First-principles data

| Compound | Space group | Case | Method | Remark | Result |
|---|---|---|---|---|---|
| AlH(N(CH3)2)2 adsorbed on Al-terminated Al3Ti(110) | - | - | RPBE//rev-vdW-DF2 | the same calculation in rev-vdW-DF2 missed its lab check on binding energies | G_ads (harmonic), 10 Pa, 200 °C 0.06 eV; G_ads (harmonic), 10 Pa, 300 °C 0.37 eV; G_ads (harmonic), 10 Pa, 400 °C 0.69 eV |
| Zr-substituted anatase TiO2 (3 Zr on Ti sites per 8 formula units) | - | one special quasirandom structure, stress-free, space group P2, axes of the ideal anatase cell ordered a ≤ b | PBEsol on r²SCAN+rVV10 geometries | not checked against measurements | average Born effective charge of O along the a axis -3.06 e; average Z*_bb(O) -3.06 e; average c-axis Born charge of oxygen -2.69 e |
| interstitial Co impurity in carbon-doped silicon oxide (SiCOH) with 2 CH3 per 3 Si | - | Fermi level at the middle of the band gap | r²SCAN+rVV10 on r²SCAN geometries | not checked against measurements; the glass is a bond-switching model; a higher charge may be more stable | energetically favoured charge state 1 e |
| the reaction CH3CH2CH2* → CH3CHCH2* + H* on Si-terminated TaSi2(10-12) | - | - | harmonic transition-state theory on r²SCAN+rVV10//rev-vdW-DF2 | the same calculation in rev-vdW-DF2 missed its lab check on barriers | log10 of the forward rate constant in s⁻¹ at 200 °C 1.9; log10 of the forward rate constant in s⁻¹ at 300 °C 3.8; log10 of the forward rate constant in s⁻¹ at 400 °C 5.1; 300 °C reverse rate constant per site at unit coverages, log10(k/s⁻¹) 5.5 |
| Cu2O(100) with a bridging OH density of 5.6 nm⁻², as a model of the native oxide on Cu | - | reaction H2 → H* + H*, lateral cell area: 1.43 nm² | r²SCAN+rVV10 | this method missed its lab check on barriers; a higher saddle may lie on the way; a lower path may exist | activation barrier from the adsorbed state 1.32 eV; transition-state energy relative to the separated reactants 1.23 eV |
| niobium(III) nitride (NbN) | P-6m2 | aluminum impurity atoms dissolved, chemical-potential range limited by precipitation of the pure elements or by vacancies forming spontaneously, without other compounds as competing phases | optB86b-vdW on r²SCAN geometries | not checked against measurements | Nb-rich equilibrium activation enthalpy of interstitial diffusion, with its most stable site as the zero of energy 8.09 eV; N-rich equilibrium activation enthalpy of interstitial diffusion, with its most stable site as the zero of energy 10.76 eV |
| Si on Ti's site in a stack of monoclinic HfO2(010) between TiN(001) electrodes | - | in the electrode's outer plane at interface 1, at a site bonded to 5 N + 1 O, 9.4×10¹³ per cm² | r2SCAN meta-GGA | one site in one model; only its sign was checked against measurements | Δφ_bn (positive if EWF rises) -0.09 eV |
| antipolar Pbca phase of HfO2 with 75% Zr substitution on the cation sublattice | - | no applied stress, one SQS realization with cell contents Zr24Hf8O64 | r2SCAN meta-GGA | not checked against measurements | ΔE vs. Pca2_1 -11.5 meV per formula unit |